Simulation summary

| Formula | Symmetry | Functional | Computed band gap [eV] |
|---|---|---|---|
| barium hexafluoroiridate(IV) | R-3m | r2SCAN+SOC | 0.78 |